With r2SCAN+U, we obtain for SrCoGe2O6 in C2/c a modulus of rigidity of 51 GPa and a Young's modulus (Y) of 133 GPa.
With DFT (r2SCAN), we obtain for Ti6Ni16Ge7 in Fm-3m a modulus of rigidity of 91 GPa and a Young's modulus (Y) of 237 GPa.
With r2SCAN+rVV10, we obtain for ordered In$_{0.75}$Ga$_{0.25}$Bi in I$\bar{4}$2m, #121 a modulus of rigidity of 18 GPa and a Young's modulus (Y) of 46 GPa.
Calculations on Sb$_{16}$Te$_{3}$ in R$\bar{3}$m, #166 with r2SCAN+D4 yield a modulus of rigidity of 24 GPa and a Young's modulus (Y) of 60 GPa.
Experiment gives W (Im-3m) a shear modulus of 160.6 GPa (bcc) and a Young's modulus of 400 GPa (bcc). With DFT (r2SCAN), we obtain for W a modulus of rigidity of 162 GPa and a Young's modulus (Y) of 417 GPa.
Calculations on Sr$_{3}$Ga$_{3}$Ge$_{2}$TaO$_{14}$ in P321, #150 with DFT (r2SCAN) yield a modulus of rigidity of 47 GPa and a Young's modulus (Y) of 123 GPa.
With r2SCAN+U, we obtain for Sr7Cu8VO16 in Imm2 a modulus of rigidity of 52 GPa and a Young's modulus (Y) of 135 GPa.
Calculations on AcMg$_{9}$Ag$_{2}$ in I4$_{1}$/amd, #141 with DFT (r2SCAN) yield a modulus of rigidity of 31 GPa and a Young's modulus (Y) of 76 GPa.
Calculations on In$_{4}$Sb$_{2}$S$_{9}$ in P2$_{1}$/m, #11 with r2SCAN+rVV10 yield a modulus of rigidity of 20 GPa and a Young's modulus (Y) of 49 GPa.
Calculations on HfCl in R$\bar{3}$m, #166 with DFT (r2SCAN) yield a modulus of rigidity of 13 GPa and a Young's modulus (Y) of 35 GPa.
Calculations on BaNiF$_{4}$ in Cmc2$_{1}$, #36 with r2SCAN+U yield a modulus of rigidity of 30 GPa and a Young's modulus (Y) of 79 GPa.
With DFT (r2SCAN), we obtain for AgSe$_{2}$ in Pa$\bar{3}$, #205 a modulus of rigidity of 18 GPa and a Young's modulus (Y) of 49 GPa.
With r2SCAN+rVV10, we obtain for Pd8HfO(Se2O5)6(Se2O6)(SeO3) in P1 a modulus of rigidity of 21 GPa and a Young's modulus (Y) of 53 GPa.
Calculations on Ti$_{3}$CSe in Cmcm, #63 with DFT (r2SCAN) yield a modulus of rigidity of 91 GPa and a Young's modulus (Y) of 227 GPa.
Calculations on ordered In$_{0.5}$Ga$_{1.5}$O$_{3}$ in Cm, #8 with DFT (r2SCAN) yield a modulus of rigidity of 66 GPa and a Young's modulus (Y) of 175 GPa.
With DFT (r2SCAN), we obtain for Ba2Sn(AsO4)2 in R-3m a modulus of rigidity of 36 GPa and a Young's modulus (Y) of 93 GPa.